Calculated properties

We ran r²SCAN+rVV10 on a Ta4AlC3(0001) [P63/mmc]/Mg2Ge(111) [Fm-3m] stack and found that its shortest nearest-neighbour distance across the interface is 2.74 Å and its interface dipole Δ is 2.29 eV.